compound & system & method & remark & result \\
\hline
F-terminated Si(111) (one F per surface Si atom) & etch step (*Si)2SiF2 + Br2(g) → (*Si)SiBrF2 + *SiBr (Br2 breaking the Si-Si back bond; once the site has reacted with 1 F2), A_cell = 1.15 nm² & HSE06-D3(BJ)//r2SCAN+rVV10 with a ωB97M-V cluster correction & r2SCAN+rVV10 missed its lab check on barriers; a lower path may exist; an adsorbed atom starts beneath the surface; other bonds change too & ΔE‡_rev 2.27 eV \\
α-quartz SiO2(0001), fully dehydroxylated, Si–O–Si bridged & etch step (*O)2SiF2 + HF(g) + NH3(g) → (*O)SiF3 + *OH + NH3(g) (HF breaking the Si-O back bond, with NH3 as the proton's relay; once the site has reacted with 2 HF), A_cell = 1.44 nm² & r2SCAN+rVV10 & this method missed its lab check on barriers; a barrierless path may exist; a higher saddle may lie on the way; the saddle covers only a later part of the step; the saddle covers only part of the step & transition-state energy relative to the adsorbed products 0.07 eV \\